First-principles data

Within rev-vdW-DF2, a neutral Ga interstitial in Mg3Y3Au2Ga in P-62m (27 atoms/cell) is found to have a density of electronic states g(E) within roughly 0.4 eV on either side of the Fermi level of 0.553 states/eV per atom.

Sc4InSe6 in P21/m was studied in DFT-PBEsol, where its density of electronic states g(E) within roughly 0.4 eV on either side of the Fermi level equals 0.341 states/eV per atom.

A Ga-on-Ge substitution (site 1 of 3) in ordered Ge1.5Si1.5C2 in Imm2 (1 out of 15) was studied in r²SCAN+rVV10+SOC, where its density of electronic states g(E) within roughly 0.4 eV on either side of the Fermi level equals 0.110 states/eV per atom.

Within DFT-HSE06, a neutral Zn vacancy (next to 2 Ni and 8 Zn) in HfNiZn11 in P-1 (26 atoms/cell) is found to have a density of electronic states g(E) within roughly 0.4 eV on either side of the Fermi level of 0.284 states/eV per atom.

Within vdW-DF3-opt2, Zn3BN3 in P4/mmm is found to have a density of electronic states g(E) within roughly 0.4 eV on either side of the Fermi level of 0.060 states/eV per atom.

Within DFT-PBEsol, La3Pt2Zn4 in C2/m is found to have a density of electronic states g(E) within roughly 0.4 eV on either side of the Fermi level of 0.690 states/eV per atom.

A Bi-on-vanadium substitution in Hf2TiV2S10 in P-3m1 (1 out of 6) was studied in GAM (remark: doubtful: the cells may differ in a second way, such as a distortion that only some of them made, so their differences needn't come from the stated change), where its density of electronic states g(E) within roughly 0.4 eV on either side of the Fermi level equals 0.329 states/eV per atom, its spin polarisation near the Fermi level equals 69.99 % and its largest single-site spin moment (m_max) equals 1.590 Bohr magnetons.

Zr6C2N in P-31m was studied in rev-vdW-DF2, where its density of electronic states g(E) within roughly 0.4 eV on either side of the Fermi level equals 0.853 states/eV per atom.